Computed values

## SiMe2(NMe2)2 adsorbed on β-Si3N4(0001) with 6.0 NH2 and 6.0 NH per nm², coverage 0.67 per nm², intact
r²SCAN+rVV10 results
d_min(H···N) for N-H···N hydrogen bonds donated by the surface: 2.16 Å
largest change in d(Si–N) from the free to the adsorbed molecule: 0.018 Å

## tricarbonyl(1,3-cyclohexadiene)ruthenium adsorbed on α-cristobalite SiO2(101) with 4.9 single silanols per nm², coverage 0.61 per nm², intact
r²SCAN+rVV10 results
d_min(H···O) for O-H···O hydrogen bonds donated by the surface: 2.09 Å
largest change in d(Ru–C) from the free to the adsorbed molecule: 0.019 Å

## SiI₄ on the TiN(111) surface passivated by a complete layer of NH where the next N layer would be, coverage 1.08 per nm², intact
r²SCAN+rVV10 results
remark: an idealized termination
closest H···I hydrogen-bonding contact, surface N-H as donor: 2.88 Å
largest change in d(I–Si) from the free to the adsorbed molecule: 0.087 Å

## HNEtMe adsorbed on Si(100)-(2×1), with one OH and one H on each dimer, and every OH on the same side of the row, coverage 0.85 per nm², intact
r²SCAN+rVV10 results
closest H···N hydrogen-bonding contact, surface O-H as donor: 1.54 Å
largest change in d(C–H) from the free to the adsorbed molecule: -0.011 Å
largest change in d(C–N) from the free to the adsorbed molecule: 0.010 Å

## Ge(OEt)4 adsorbed on hydroxylated α-Al2O3(0001), with 15.3 bridging OH per nm², coverage 0.73 per nm², intact
r²SCAN+rVV10 results
d_min(H···O) for O-H···O hydrogen bonds donated by the surface: 1.86 Å
largest change in d(C–O) from the free to the adsorbed molecule: 0.019 Å

## SiMe3(NHSiMe3) adsorbed on amorphous Si2N2O with 1.7 NH2, 3.4 OH and 3.4 NH per nm², coverage 0.85 per nm², intact
r²SCAN+rVV10 results
remark: one small patch, and a learned potential made the glass; the surface is metastable, as it has a lower form
d_min(H···N) for N-H···N hydrogen bonds donated by the surface: 2.09 Å
largest change in d(Si–N) from the free to the adsorbed molecule: 0.012 Å

## EtSH adsorbed on 4H-SiC(0001), with one OH on each top Si atom, coverage 1.02 per nm², intact
r²SCAN+rVV10 results
remark: an idealized termination
closest H···S hydrogen-bonding contact, surface O-H as donor: 2.52 Å

## SiMe3Cl adsorbed on GaN(0001), with OH on three in four of the top Ga atoms and H2O on the rest, coverage 0.95 per nm², intact
r²SCAN+rVV10 results
remark: the slab has an unscreened polarization field; the surface is metastable, as it has a lower form; at best metastable, as a reacted form is lower in r2SCAN+rVV10
closest H···Cl hydrogen-bonding contact, surface O-H as donor: 2.57 Å
largest change in d(Si–Cl) from the free to the adsorbed molecule: 0.019 Å

## HCOOH on clean α-MoO₃(010), coverage 0.77 per nm², intact
r²SCAN+rVV10 results
closest H···O hydrogen-bonding contact from adsorbate O-H to the acceptor O: 1.97 Å
largest change in d(C–O) from the free to the adsorbed molecule: -0.019 Å
largest change in d(O–H) from the free to the adsorbed molecule: 0.006 Å
largest change in d(C–H) from the free to the adsorbed molecule: -0.001 Å

## tricarbonyl(2,3-dimethylbutadiene)ruthenium adsorbed on hydroxylated anatase TiO2(001), with 4.7 terminal OH per nm², coverage 0.78 per nm², intact
r²SCAN+rVV10 results
remark: the real surface's reconstruction is left out
d_min(H···O) for O-H···O hydrogen bonds donated by the surface: 1.95 Å
largest change in d(Ru–C) from the free to the adsorbed molecule: -0.013 Å

## EtOH adsorbed on θ-TaN(0001), with a full layer of NH in the places of the next N, coverage 1.12 per nm², intact
r²SCAN+rVV10 results
remark: an idealized termination
shortest O-H···N hydrogen bond length, from adsorbate H to acceptor N: 2.32 Å
largest change in d(O–H) from the free to the adsorbed molecule: 0.011 Å
largest C-C bond length change, adsorbed minus free molecule: 0.010 Å